## freestanding HfO2 membrane with (101) faces and 3 cation layers, derived from the polar oIII polymorph (Pca2_1), uncapped clean surfaces, c-axis polar, sides named for the polarization inherited from the bulk on cutting
r2SCAN on r2SCAN+rVV10 geometries results
remark: not checked against measurements; the film left that phase as it relaxed, and what it became depends on the search
slab energy in excess of the bulk crystal divided by the total area of both surfaces: 1.739 J/m^2
E_rel (reference: bulk monoclinic P21/c): 1378.4 meV per cation
vacuum level of the positively polarized surface relative to the negatively polarized surface: 0.00 eV